{"compound": "substrate-free Hf0.5Zr0.5O2 film 3 cation layers thick, cut parallel to the (111) plane of the monoclinic P21/c crystal", "system": "Hf and Zr in alternate planes, with 4 H2O taken up on each face per 49 Å² cell", "method": "r2SCAN+rVV10", "remark": "the same calculation in HSE06 missed its lab check; sensitive to the arrangement of H; the k-mesh can miss a band edge", "IE from the bulk valence band edge (higher-E_vac face) [eV]": 6.39, "ionization energy from the bulk VBM at the surface with the lower vacuum level [eV]": 6.28}
{"compound": "polar o-phase (Pca21) HfO2 (101) film with 8 layers of metal ions and vacuum on both sides", "system": "polar axis c, with 1 × (O replaced by 2 Cl) on each face per 36 Å² cell, faces named by its polarization as cut", "method": "one-shot HSE06 on r2SCAN+rVV10 orbitals and geometries", "remark": "not checked against measurements; the film left that phase as it relaxed, and what it became depends on the search; the k-mesh can miss a band edge", "ionization energy I at the face with positive polarization charge [eV]": 9.02, "ionisation energy at the polarisation's negative face [eV]": 9.02, "electron affinity χ of the positively poled surface [eV]": 3.48, "electron affinity of the negative polar surface [eV]": 3.48, "computed bandgap (counting any surface states) [eV]": 5.54}
{"compound": "a free-standing (100) film of 6 cation layers cut from polar orthorhombic (Pca21) ZrO2", "system": "polar axis c, with 2 × (O added as a peroxide) on each face per 26 Å² cell", "method": "HSE06 on r2SCAN+rVV10 geometries", "remark": "this method missed its lab check; the k-mesh can miss a band edge", "IE from the bulk valence band edge (two-face mean) [eV]": 9.88}
{"compound": "a free-standing (100) film of 8 cation layers cut from rutile (P42/mnm) TiO2", "system": "bare", "method": "r2SCAN+rVV10", "remark": "not checked against measurements; the k-mesh can miss a band edge", "average ionization potential of the two surfaces [eV]": 7.83, "depth of the conduction band minimum below the vacuum level, averaged over both faces [eV]": 5.41, "computed bandgap (counting any surface states) [eV]": 2.43}